DFT results

Task: estimate the r2SCAN result for niobium trialuminide (NbAl3) [I4/mmm] (D0₂₂, isotropic in-plane tension of (100), free to relax along the normal).
Answer: distance between the Nb-Al neighbours that the load stretches most (at 0% biaxial strain) 2.875 Å, distance between the Nb-Al neighbours that the load stretches most (at 0.8% biaxial strain) 2.899 Å, distance between the Nb-Al neighbours that the load stretches most (at 2% biaxial strain) 2.935 Å, distance between the Nb-Al neighbours that the load stretches most (at 4% biaxial strain) 2.999 Å, distance between the Nb-Al neighbours that the load stretches most (at 6% biaxial strain) 3.065 Å and distance between the Nb-Al neighbours that the load stretches most (at 8% biaxial strain) 3.135 Å